Simulation summary

At the PBEsol on HSE06 geometries level, F on O's site next to F on O's site in rutile TiO2 (P42/mnm) (charge 0, spin 1, about C2 symmetry, nucleus: Ti with 6 O at 2.00 to 2.03 Å, with the most spin, mean of 2 alike) (remark: not checked against measurements) shows a quadrupole coupling eQVzz/h of ⁴⁷Ti of 11.6 MHz.